In2EuAs2 [No. 194] (+2% uniaxial strain along [1-100]) was studied in PBEsol, where its mean transverse strain equals -0.580 %. Within r2SCAN, YCl3 [P63/m] (-1.6% uniaxial strain along [0001]) is found to have a mean transverse strain of 1.258 %. Within LDA, Pd2Co2Fe3 [No. 160] (-2.4% uniaxial strain along [0001]) is found to have a mean transverse strain of 0.890 %. Within PBEsol, GaTaP [No. 189] (+1% uniaxial strain along [0001]) is found to have a mean transverse strain of -0.308 %. ordered W0.5Mo0.5Co3 [No. 187] (-1% uniaxial strain along [11-20]) was studied in PBE, where its mean transverse strain equals 0.261 %. CuAl [No. 166] (+2.4% uniaxial strain along [0001]) was studied in PBEsol, where its mean transverse strain equals -0.597 %. Within r2SCAN, T-CuLa2O4 [No. 139] (-1% uniaxial strain along [001]) is found to have a mean transverse strain of 0.301 %. SrCoNO2 [P4/mmm] (+2.4% uniaxial strain along [110]) was studied in PBEsol, where its mean transverse strain equals -0.455 %. ordered GaTe0.25Se0.5S0.25 [No. 156] (+0.5% uniaxial strain along [11-20]) was studied in PBE+D3(BJ), where its mean transverse strain equals -0.115 %. chalcopyrite SnZnP2 (+3% uniaxial strain along [001]) was studied in PBEsol, where its mean transverse strain equals -0.961 %. Within PBEsol, Pt2Si [No. 189] (-1.5% uniaxial strain along [1-100]) is found to have a mean transverse strain of 0.746 %. NiLa2S4 [No. 139] (-3% uniaxial strain along [001]) was studied in PBE, where its mean transverse strain equals 0.753 %. Within PBE, V2Tl4O7 [No. 164] (+1% uniaxial strain along [1-100]) is found to have a mean transverse strain of -0.370 %. Within PBE, ordered Sn1.5Ge0.5C [No. 119] (+0.75% uniaxial strain along [110]) is found to have a mean transverse strain of -0.235 %. Al5Cu2Ni3 [No. 123] (+1.5% uniaxial strain along [110]) was studied in PBE, where its mean transverse strain equals -0.472 %. Within r2SCAN, MoTaHfC3 [No. 164] (-0.75% uniaxial strain along [11-20]) is found to have a mean transverse strain of 0.179 %. Sb2Se2Te [R-3m] (-0.5% uniaxial strain along [1-100]) was studied in PBE+D3(BJ), where its mean transverse strain equals 0.168 %. ordered Sc0.5In0.5N [No. 166] (+1.5% uniaxial strain along [1-100]) was studied in PBE, where its mean transverse strain equals -0.335 %. Within PBE, Ga2NP [P3m1] (+0.75% uniaxial strain along [11-20]) is found to have a mean transverse strain of -0.191 %. Within PBEsol, Sc2InGaO6 [R3] (-2% uniaxial strain along [0001]) is found to have a mean transverse strain of 0.522 %. HfBa4O6 [No. 167] (+1.5% uniaxial strain along [0001]) was studied in PBEsol, where its mean transverse strain equals -0.370 %. CdY4As4S [No. 160] (+1% uniaxial strain along [0001]) was studied in PBE, where its mean transverse strain equals -0.412 %. WNbS2Te2 [No. 156] (+1% uniaxial strain along [1-100]) was studied in PBE+D3(BJ), where its mean transverse strain equals -0.193 %. Co3Rh [No. 187] (+1.2% uniaxial strain along [0001]) was studied in PBEsol, where its mean transverse strain equals -0.266 %.